Calculated properties

Aurivillius-phase strontium bismuth tantalate in Cmc21, barium incorporated on the tantalum sublattice (Ba_{Ta}) by DD-RSH-CAM → highest stable charge 1 e, lowest stable charge -3 e
w-indium nitride, manganese incorporated on the indium sublattice (Mn_{In}) by r2SCAN with HSE06 band edges (remark: a further charge may be stable; this method missed its lab check) → highest stable charge 2 e, lowest stable charge 1 e